Calculated properties

Task: estimate the transition-state theory on rev-vdW-DF2//r2SCAN+rVV10 result for the reaction Ru(tmm)(CO)3 → Ru(tmm)(CO)2* + CO (Ru(tmm)(CO)3 = tricarbonyl(trimethylenemethane)ruthenium) at a full inhibitor layer of phenylphosphonic acid (bound by PhPO3H2 + OH* → PC6H6O3* + H2O; 3.4 per nm²) on a-SiO2 (4.1 OH/nm²) (1.45 nm² cell, gas at 10 Pa) (remark: not checked against measurements; from a constrained structure, not a true saddle; one patch of a glass that a learned potential made; the slab has a lower form; with estimated vibrations).
Answer: log10[k(250 °C)/s⁻¹] for the adsorbed precursor state reacting -50.9